First-principles data

- Sn$_{2}$CdO$_{3}$ (No. 67): PBE (remark: doubtful: it includes the strain energy of another functional's geometry) heat of formation -1.1 eV/atom
- Ni$_{3}$Cu$_{3}$Sn$_{2}$ (No. 25), +2.4% isotropic strain within the (001) plane: PBE calculated E$_{gap}$ 0.0 eV
- Nb$_{3}$VO$_{8}$ (No. 65), uniaxially strained by -3% along [010], zero transverse strain: r2SCAN (remark: not the ground state; doubtful: the result may have an error that comes from the set-up or the analysis) max. atomic spin moment m$_{s}$ 1.676 μB
- PtCu$_{5}$ (No. 65), -1% [001] uniaxial strain: MEAM (force field) average volume per atom 12 Å³ per atom